First-principles data

Ga3Al2As5 (Cm) by HSE06@PBE => calculated bandgap 1.98 eV [experimental value: Al0.40Ga0.60As (alloy, F-43m): band gap = 1.92 eV (film, 296 K, band-edge photoluminescence peak energy, composition by AES)]